formula  symmetry  functional  formation energy [eV/atom]
SnIrSe  P21/c  r2SCAN meta-GGA  -0.46
PbMgGe2O6  C2/c  r2SCAN meta-GGA  -1.99
NaSi2N3  Cmc21  HSE06 hybrid DFT  -1.10
BaSn4Te5  R-3m  r2SCAN+rVV10  -0.61